[RPBE] (202̄1)-oriented TbMn₆Ge₆ surface in P6/mmm, hexagonal: surface energy σ = 1.36 J m⁻²
[r²SCAN] Zn₁₅NbO₁₆ in Cm, monoclinic: V/N = 12.3 Å³ per atom
[r2SCAN+rVV10] LiBiS₂ in R3̄m, rhombohedral: bulk elastic modulus = 49 GPa
[HSE06] ZnInAsTe in R3m, rhombohedral: calculated minimum direct band gap = 0.94 eV
[r2SCAN+rVV10] In₂SbAs in P4̄m2, tetragonal: A({001})/A_total from the Wulff construction = 1 %
[r²SCAN] ScNiP in Pnma, interstitial N: binding energy of a single interstitial N atom = -0.77 eV, relaxation volume of one N interstitial = 9.1 Å3, change in total magnetization of the cell upon insertion of one N atom = 0.00 μ_B
[r²SCAN] Zr₅CN₄ in R3̄m, rhombohedral, B interstitial defect (Bᵢ): binding energy of a single interstitial B atom = -3.33 eV, relaxation volume of one B interstitial = 6.6 Å3, change in total magnetization of the cell upon insertion of one B atom = 0.00 μ_B
[r2SCAN, against HSE06's band edges] GeSiO₄ in P3₁21, trigonal, Cl interstitial defect (Clᵢ): donor ionisation energy (EC − ED) = 3.73 eV, depth of the defect's deepest level from the nearer band edge = 2.84 eV, EA − EV = 2.84 eV
[r²SCAN] Mo₂NiP in I4̄2m, tetragonal: crystal density = 8.73 g/cc, energy relative to competing phases = 146 meV/atom, crystal binding energy relative to isolated atoms = 5.11 eV/atom, D(EF) = 0.77 per eV per atom
[r2SCAN+rVV10] SrPdGa₃ in Cmcm, orthorhombic: E_form = -0.66 eV/atom
[r²SCAN] (101̄)-oriented Ti₆N₅ surface in C2/m, monoclinic: work function φ = 2.95 eV
[r²SCAN] (21̄1̄1)-oriented ThIr₂O₆ surface in P3̄1m, trigonal: surface energy σ = 1.32 J m⁻²
[r2SCAN+rVV10] β-InSe in P6₃/mmc, hexagonal: E_form = -0.65 eV/atom; vs observed: InSe (phase not stated): formation enthalpy -118 kJ/mol (powder, 298.15 K, uncertainty 13 kJ/mol, auxiliary data not documented, oxygen combustion calorimetry)
[r²SCAN] TiPdCu2 in Pmmn, (010) surface: work function φ = 4.53 eV
[r²SCAN] kutnohorite CaMn(CO₃)₂: crystal density = 3.19 g/cc, energy relative to competing phases = -1 meV/atom, crystal binding energy relative to isolated atoms = 5.85 eV/atom; vs observed: density 3.12 g/cm³ (kutnahorite, dolomite type, specific gravity)
[r2SCAN+rVV10] pyrochlore-type Sc₂Si₂O₇: crystal density = 4.30 g/cc, energy relative to competing phases = 43 meV/atom, crystal binding energy relative to isolated atoms = 6.88 eV/atom; vs observed: density 4.28 g/cm³ (pyrochlore)
[band alignment in G0W0 (on r2SCAN's bands)] (100)-oriented BaBi₂O₄ surface in C2/m, monoclinic: E_vac − E_VBM at the G0W0 level = 5.83 eV, E_vac − E_CBM (G_0W_0) = 1.65 eV, G₀W₀ band-edge margin for HER at pH 7 = 2.37 eV, hole driving force for water oxidation (G0W0, pH 7) = 0.58 eV, lesser of the water reduction and oxidation margins at pH 7 from G_0W_0 band edges of the most stable face = 0.58 eV
[HSE06] Mg₂VN₃ in Cc, monoclinic: calculated VBM–CBM gap = 2.74 eV
[r²SCAN] (1̄11)-oriented Bi₁₆O₁₆(CO₃)(SO₃)₇ surface in P1, triclinic: surface energy σ = 0.48 J m⁻²
[HSE06] chalcopyrite CuInSe2 in I-42d: calculated minimum direct band gap = 0.75 eV, calculated band gap with SOC = 0.66 eV; vs observed: band gap 1.02 eV (chalcopyrite, approximate), band gap 1.01 eV (tetragonal, direct)
[r²SCAN] (112̄0)-oriented Ti₂VMo₂ surface in R3̄m, rhombohedral (remark: on (11−20), with the saddle 0.86 eV below the gas): energy barrier for dissociating gaseous H₂O on the surface (r²SCAN) = 0.00 eV
[r²SCAN] Fe8Co2Ga in C2/m, (601) surface: work function φ = 4.81 eV
[r2SCAN+rVV10] Mg4CdTe5 in P3m1, neutral Cd vacancy: total magnetic moment change ΔM upon vacancy formation = 1.62 μ_B
[r²SCAN] Mg₃CdS₄ in Pmn2₁, orthorhombic: E_form = -1.44 eV/atom